DFT-r2SCAN predicts that MgO3Sn2 (Pnma) (for T = 300 K) has an intragrain lattice thermal conductivity along a for a grain size of 100 nm of 1.9 W m-1 K-1, a b-axis κ_ph within one 100 nm crystallite of 4.7 W m-1 K-1 and a c-axis κ_ph within one 100 nm crystallite of 1.9 W m-1 K-1.
HSE06 + spin-orbit coupling gives electrons in Ti3SnO8 (P2) a largest ratio of power factor to scattering time at 300 K of 5.7 ×10¹⁰ W/(m K² s), a largest ratio of power factor to scattering time at 600 K of 15 ×10¹⁰ W/(m K² s) and a largest ratio of power factor to scattering time at 900 K of 25 ×10¹⁰ W/(m K² s).